Computed values

Compound, Case, Functional, Remark, Result
amorphous Ga-Zn oxide (Ga:Zn = 5:1), "Ga atom (neighbours O at 1.81, 1.85 and 1.95 Å; H at 1.55 Å; nearest metal Ga at 2.73 Å; 1.55 Å from the defect) at an O vacancy holding one H (charge +1; as H on metal; the missing O was bonded to 3 Ga; nearest metals Ga at 1.6 Å, Ga at 2.0 Å, Ga at 3.0 Å, Ga at 3.1 Å and Zn at 3.3 Å)", HSE06 on r2SCAN geometries, such values missed their lab check; a learned potential made the glass; includes a lasting rearrangement of the glass, ⁷¹Ga C_Q 32.0 MHz; quadrupolar asymmetry 0.82
amorphous Ga-Zn-O with Ga:Zn = 2:1, "Ga atom (bonded to 4 O at 1.83 to 1.89 Å) (the higher in coupling of 2 such), no defects, quench #3", LAK on r2SCAN geometries, such values missed their lab check; a learned potential made the glass, ⁷¹Ga C_Q -10.3 MHz